Calculated properties

[r2SCAN] Cu4ZrSe4 (P-43m): bulk modulus = 69 GPa
[r2SCAN] BaAl2Te4 (P4/nbm): bulk modulus = 24 GPa
[r2SCAN] rubidium germanium triiodide (Pm-3m): bulk modulus = 20 GPa
[r2SCAN] TaV5C4 (C2/m): bulk modulus = 244 GPa